When the reaction SiF* → F* + Si* on Si-terminated tetragonal MoSi2(112) is calculated with RPBE//rev-vdW-DF2 (remark: the surface itself rearranges), the E_TS − E_IS, with the adsorbed reactant as initial state is 0.70 eV.
We ran RPBE-D3//r²SCAN+rVV10 on monomeric trimethylaluminum on bare Cu2O(111) (associative (non-dissociative) adsorption at 0.81 nm⁻²) (remark: not checked against measurements; at best metastable, as a reacted form is lower in r2SCAN+rVV10) and found that its ΔE_ads relative to ½ Al2(CH3)6(g) is -1.94 eV.
When the reaction Hf(NH)Br2* → HfNBr2* + H* on Hf/N-terminated HfN(100) is calculated with optB88-vdW//rev-vdW-DF2 (remark: the same calculation in rev-vdW-DF2 missed its lab check; the program warned about an electronic state; the barrier may be too low, as DFT didn't follow the whole path), the E_TS − E_IS, with the adsorbed reactant as initial state is 0.99 eV.
When atomic O adsorbed on bare Ni(111) (coverage 1.20 per nm²) is calculated with RPBE, the min. d(O–Ni), adsorbate O to surface Ni is 1.85 Å.
We ran DFT-HSE06 on the point defect Al_W in 2H-tungsten diselenide (remark: not checked against measurements) and found that its trap level E_t − E_v (0/−) is 0.53 eV, its trap depth E_c − E_t (0/−) is 0.98 eV, its trap level E_t − E_v (−/2−) is 1.05 eV and its trap depth E_c − E_t (−/2−) is 0.46 eV.
When the band of the antisymmetric Si-H stretch of SiH3 bonded to Si (one mode per cell) at the reacting site after the step Si2H6(g) → SiH3* + SiH3* (at neighbouring atoms of two dimers in one row (bare Si and bare Ge)) on otherwise H-covered Si(001)-2×1 (2.4 nm² cell) is calculated with DFT-PBEsol (remark: the product may have lower forms), the harm. freq. is 2150 cm^-1.
We ran optB88-vdW//r²SCAN+rVV10 on the reaction O-H* + Ru(chd)(CO)3 → O-Ru(CO)3(chd·H)* (Ru(chd)(CO)3 = tricarbonyl(1,3-cyclohexadiene)ruthenium) on (0001) surface of β-Si3N4 with 6.0 OH and 6.0 NH groups per square nanometre (1.50 nm² supercell) (remark: r2SCAN+rVV10 missed its lab check on barriers; a lower path may exist; the slab has a lower form) and found that its reaction barrier from the adsorbed state is 1.17 eV and its transition-state energy referenced to the reactants at infinite separation is 0.40 eV.
We ran r²SCAN+rVV10 on a single Mo adatom on Cu(111) with Ag in a quarter of its top layer (remark: the added element's arrangement is assumed) and found that its shortest distance to an Cu atom at the most stable adsorption site is 2.60 Å, its adatom z coordinate at its ground-state site, with the clean surface's topmost atom at z = 0 is 1.68 Å, its Bader charge q in the most favorable site is 0.41 e and its unsigned Hirshfeld spin moment of the adatom in its ground-state adsorption site is 4.16 Bohr magnetons.
We ran PBEsol Born charges on the cell's unreacted O-H bonds (2, held in place) around the step O-H* + Hf(OMe)4 → O-Hf(OMe)3* + MeOH on alpha-cristobalite SiO2 (101) surface carrying 4.9 × 10¹⁴ single silanols/cm² (cell area 1.6 nm²) (remark: not checked against measurements; the product may have lower forms; rough, from few k-points) and found that its sum of the infrared intensities of their stretching vibrations after the step, for light polarized along the surface normal is 19 km/mol.
When the reaction of NH3* with Br* to form NH2* and HBr* on Si-terminated C49-TiSi2(021) (cell with a < c < b) is calculated with rev-vdW-DF2 (remark: this method missed its lab check), the ΔE‡ from the separately adsorbed reactants is 1.14 eV.
When the reaction Al(C2H5)2* + F* → AlF(C2H5)2(g) at the added Al atom (originally bonded to 5 F) on α-AlF3(01-12) carrying one AlF3 adspecies (1.92 nm² surface cell) is calculated with ωB97M-V//r²SCAN+rVV10 (remark: not checked against measurements; a state may be metastable), the desorption energy (E_des) of the etch product is 2.99 eV.
We ran PBEsol + Landauer transport on Ag-decorated Σ5 (210)[001] symmetric tilt GB in face-centred cubic Ir (on Ir sites, solute coverage 1.21 atoms/nm²) (remark: the same calculation in r2SCAN missed its lab check on pure metals' clean boundaries; may not be converged) and found that its increase in resistance-area product over the clean boundary is 0.054 fΩ m², its specific resistance (resistance × area) is 0.502 fΩ m², its mean probability of electron backscattering at the interface is 50.9 % and its area-normalised Landauer conductance, G/A is 1.014 ×10¹⁵ S/m².
We ran rev-vdW-DF2 on the sublimation Ga2(C2H7N2)2H4(s) → Ga2(C2H7N2)2H4(g) (C2H7N2 has SMILES CN(C)[NH-]) (molecular crystal, space group Cc, 2 formula units per primitive cell) (remark: this method missed its lab check on differences between like compounds) and found that its ZPE(gas) − ZPE(crystal) is -4.3 kJ mol⁻¹.
We ran optB88-vdW//r²SCAN+rVV10 on the reaction O-H* + Ge2H6 → O-GeH3* + GeH4 on amorphous Si2N2O functionalized with NH2 at 1.7/nm², OH at 3.4/nm² and NH at 3.4/nm² (1.18 nm² supercell) (remark: r2SCAN+rVV10 missed its lab check on barriers; a lower path may exist; its edge-sharing tetrahedra may be unusually reactive; one patch of a glass that a learned potential made; the saddle may be that of another motion; the slab has a lower form) and found that its reaction barrier from the adsorbed state is 1.67 eV and its transition-state energy referenced to the reactants at infinite separation is 1.10 eV.
We ran r²SCAN+rVV10 on B-doped wurtzite AlN with B on 25% of cation sites (stress-free, one Al36B12N48 SQS, homogeneous ferroelectric reversal along the path through the layered-hexagonal nonpolar reference) and found that its saddle-point volume per cation site is 18.53 Å^3, its c/a ratio at the saddle point is 1.499 and its calculated band-gap energy (at the transition state) is 3.62 eV.
We ran optB88-vdW//rev-vdW-DF2 on a (201)-oriented monoclinic CuAl surface (C2/m, No. 12) (outer planes as cut: Cu2/Cu/AlCu/Al at depths of 0.0/0.1/0.7/0.8 Å, axes: 12.1 × 4.1 × 6.9 Å) (remark: not checked against measurements) and found that its E_vac − E_F is 4.77 eV.
When monoclinic P21/c HfO2 with 6.25% cation-site Mg doping and 3.12% of O sites vacant for charge compensation (zero pressure, one Hf30Mg2O62 SQS) is calculated with DFT (LDA) (remark: not checked against measurements), the energy relative to the polar o-phase (Pca2_1) is -50.6 meV per formula unit.
When GaN with 8.33% cation-site Lu doping in the layered-hexagonal (h-BN-type) phase, layers held planar (-1% biaxial strain relative to the wurtzite phase's (0001) plane, one Ga44Lu4N48 SQS cell) is calculated with DFT-r2SCAN (remark: not checked against measurements), the lattice constant a is 3.196 Å and the c lattice parameter is 5.330 Å.
We ran DFT-PBEsol on interstitial Cu diffusion in monoclinic hafnia (path: the lowest for long-range travel, charge +2) (remark: a rival form or path lies close; not checked against measurements) and found that its migration volume (positive if pressure raises the barrier) is 5.8 Å^3.
When gaseous TiCl3Br⁺ (doublet, cation of: bromotrichlorotitanium) is calculated with ωB97X-D3(BJ), the energy of zero-point vibrations is 0.144 eV, the lowest vibrational frequency in the harmonic approximation is 71 cm^-1 and the highest ν_harm is 590 cm^-1.
When the point defect Si_N in hexagonal gallium(III) nitride (M_tot = 0 μ_B at q = +5, M_tot = 1 μ_B at q = +4) is calculated with HISS (remark: it has rearranged away from the named sites; one charge is never the lowest (negative U); the same atoms are lower as another defect; an unsure charge correction), the ΔQ (+5/+4) is 5.88 amu^½ Å and the peak atomic displacement for the +5/+4 charge-state pair is 0.55 Å.
When gaseous WCl5(PMe3) (name: pentachloro(trimethylphosphine)tungsten) is calculated with ωB97M-V//ωB97X-D3(BJ), the W 5d character of the excess-electron orbital in the relaxed anion is 67 %, the Cl 3p character of the excess-electron orbital in the relaxed anion is 29 % and the root-mean-square radius of the excess electron's orbital at the optimized anion geometry is 1.8 Å.
We ran DFT-r2SCAN on an O atom (bonded to 1 In, 1 Ga and 1 Zn; 3.94 Å from the defect) at an O vacancy (charge 0; the missing O was bonded to 3 In and 1 Ga; nearest metals In at 2.2 Å, Ga at 2.2 Å, In at 2.4 Å, In at 2.8 Å and In at 3.0 Å) in amorphous InGaZnO4 with a low mass density of 5.53 g cm⁻³ (remark: not checked against measurements; a learned potential made the glass; with the core hole its sign may differ) and found that its ΔE_B(O 1s, initial state) with respect to the pristine-film O average is -0.12 eV and its O 1s BE shift (initial state only, same atom, defective minus pristine) is 0.30 eV.
When substitutional N on the O site in amorphous Ga-Zn-O (Ga:Zn = 1:5) (O site originally coordinated by Ga (1.82 Å) and three Zn (1.94, 2.07 and 2.11 Å)) is calculated with DFT-HSE06 (remark: a learned potential made the glass; not checked against measurements, and a related check on crystals missed; one site in one model; includes a lasting rearrangement of the glass), the V_O filling energy per ½N2 (charge 0 vacant, -1 occupied, ε_F at the CBM, negative if energy is released) is 0.43 eV and the V_O filling energy per ½N2 (charge +2 vacant, -1 occupied, ε_F at the CBM, negative if energy is released) is -0.45 eV.
We ran harmonic transition-state theory on rev-vdW-DF2 on CHNH(ads) → HCN(ads) + H(ads) on the Ru(0001) surface (remark: this method missed its lab check on barriers) and found that its log10 of the forward rate constant in s⁻¹ at 200 °C is 1.8, its log10 of the forward rate constant in s⁻¹ at 300 °C is 3.9, its log10 of the forward rate constant in s⁻¹ at 400 °C is 5.3 and its log10 of the reverse rate constant in s⁻¹ at 300 °C, per site at unit coverages is 1.8.
We ran scalar-relativistic MP2 on a pair of neutral Ga and Re atoms in vacuum (lowest-lying state found, measured from the free-atom dissociation limit) (remark: not checked against measurements) and found that its interaction energy at a separation of 0.9 Å is 279.9 eV.
When the cyclo-CH2CH2CH2CH2CH2 adsorption structure on Rh(111) is calculated with rev-vdW-DF2, the ΔE_ZPE,ads is -0.07 eV, the q_ads (Bader) is 0.03 e, the adsorption-induced work function change at a coverage of one adsorbate per 1.01 nm² is -0.68 eV and the maximum harmonic vibrational wavenumber of the adsorbate is 2995 cm^-1.
When O on Si's site in Ru2Si (Pnma) is calculated with LAK + defect scattering theory (remark: not checked against measurements), the Δρ_0,avg/c in the dilute limit is 31.7 μΩ cm per at.%.
We ran HSE06 ΔSCF on r²SCAN geometries on a Zn atom (neighbours O at 1.88, 1.89 and 1.93 Å; nearest metal Ga at 2.91 Å; 2.44 Å from the defect) at interstitial H (charge +1; as a hydroxyl; nearest metals Ga at 2.4 Å, Zn at 2.4 Å, Zn at 2.4 Å, Zn at 2.7 Å and Zn at 2.9 Å) in amorphous Ga-Zn oxide (Ga:Zn = 1:2) (remark: not checked against measurements; a learned potential made the glass; includes a lasting rearrangement of the glass; without the cell's charged background, about 0.2 eV higher per unit of positive charge) and found that its Zn 2p BE shift vs. mean Zn BE of the defect-free film is 1.12 eV.
We ran DFT-r2SCAN on interstitial O in a stack of monoclinic HfO2(010) between Mo(110) electrodes with 5.6 more O per nm² (at a distance of 3.8 Å from the surface atomic plane of the electrode at interface 1, within monoclinic HfO2, areal concentration 9.4×10¹³ cm⁻²) (remark: one site in one model; the defect moves or rebonds away from this site; only its sign was checked against measurements) and found that its shift in electron barrier height (positive if the EWF increases) is 0.03 eV.
We ran a collision-limit estimate on PBE0-D3(BJ) on the gas-phase reaction GaCl2(OtBu) → GaCl(OtBu) + Cl (remark: not checked against measurements) and found that its common logarithm of an upper bound on the high-pressure-limit rate constant in s⁻¹ at 200 °C is -27.2, its common logarithm of an upper bound on the high-pressure-limit rate constant in s⁻¹ at 300 °C is -19.5 and its common logarithm of an upper bound on the high-pressure-limit rate constant in s⁻¹ at 400 °C is -14.1.
We ran r²SCAN-D4/SMD//B3LYP-D4 with 12 explicit outer waters on the aqueous equilibrium [Hf(OH)4(H2O)2] + C2H4O2 ⇌ [Hf(C2H3O2)(OH)3(H2O)3] (ligand, in any protonation state: acetate) (remark: not checked against measurements, and ωB97M-V/SMD's mean absolute error on binding constants is 1.8 log units) and found that its log K_eq at 25 °C is 4.6.